Task: estimate the r²SCAN result for CuMnTe2 (Pna21).
Answer: E_form -0.28 eV/atom